Simulation summary

| Crystal | Symmetry | Theory | Volume [Å³ per atom] |
|---|---|---|---|
| Li2BeGeO4 | I-4 | r2SCAN+rVV10 | 9.2 |
| CaIrO4 | P2/c | HSE06 | 12.9 |
| PbBiOF3 | P4/nmm | r2SCAN | 16.1 |
| CuZr2MoN4 | P-1 | r2SCAN | 12.4 |
| YIn3O6 | Ibca | r2SCAN | 13.6 |
| MgHg3O4 | C2 | r2SCAN+rVV10 | 14.1 |
| Y2Ti3B2 | Cm | r2SCAN | 18.0 |
| Al2SnO5 | C2/c | r2SCAN+rVV10 | 9.9 |
| Y2MnBBi | Cmm2 | r2SCAN+rVV10 | 21.6 |
| ZrGe7 | Cmcm | r2SCAN | 21.2 |
| NiGa3O3 | P321 | r2SCAN | 11.1 |
| BiSnCl5 | P-1 | r2SCAN | 27.6 |
| MgNpRuO6 | Pmmm | r2SCAN | 14.9 |
| Sn5C | R-3m | r2SCAN | 33.4 |
| RbN | P-1 | r2SCAN | 37.8 |
| MgHf2Ta2C2 | P63/mmc | r2SCAN | 16.1 |